Calculated properties

SrGeTe2 [R-3m] was studied in GGA-PBEsol, where its reciprocal of the direction-averaged inverse hole effective mass equals 0.477 m_0, its polycrystalline shear modulus in the Voigt-Reuss-Hill approximation equals 27.01 GPa, its Hill-averaged Young's modulus equals 67.25 GPa, its elastic modulus C11 equals 75.80 GPa and its elastic modulus C12 equals 18.05 GPa.
Within rSCAN, AlB4N5 [I-4] is found to have a reciprocal of the direction-averaged inverse hole effective mass of 0.582 m_0.
CdAlInSeTe3 [P1] was studied in r²SCAN, where its reciprocal of the direction-averaged inverse hole effective mass equals 0.342 m_0, its maximum phonon frequency at Γ (simulation cell) equals 337.6 cm^-1 and its ΔH_mix relative to CdAl2SeTe3 (P1) and CdIn2SeTe3 (P1) equals -1.102 meV/atom.
Within r2SCAN+D3(BJ), As4SOSe4 [Cm] is found to have a reciprocal of the direction-averaged inverse hole effective mass of 0.756 m_0 and a maximum phonon frequency at Γ (simulation cell) of 648.3 cm^-1.